crystal; symmetry; system; method; remark; result
extra Ge atom in porous organosilicate dielectric (SiCOH) with 2 CH3 : 3 Si; -; charge 0, mean over cells' lowest sites; DFT-r2SCAN; "this method missed its lab check; the glass is a bond-switching model"; separation of the germanium atom from its closest neighbor 1.55 Å
cubic GaAs (gallium arsenide); F-43m, cubic; Ge_As substitutional defect at a 30° Shockley partial with Ga core, Burgers vector 1/6⟨112⟩, line along ⟨110⟩, glide plane (111), core structure: glide set, with its core atoms paired along the line, one defect per 16.0 Å of line; DFT-r2SCAN; -; "shortest interatomic distance from Ge in the bulk crystal (charge state -1) 2.40 Å; Löwdin atomic charge on Ge in the bulk (q = -1) -0.16 e"